Simulation summary

HSEsol run on Ca₂PdAu in Cmmm, no. 65 finished: average volume per atom = 22.3 Å3/atom
MACE-MPA-0 (machine-learned potential) run on Ta₆NbCo₆ in R3̄m, no. 166 finished: average volume per atom = 14.4 Å3/atom
DFT (PBEsol) run on Na₂TiTeO₆ in R3, no. 146 finished: average volume per atom = 12.5 Å3/atom
DFT (PBEsol) run on Zn₂AlGa₃Se₈ in R3̄m, no. 166 finished: average volume per atom = 21.5 Å3/atom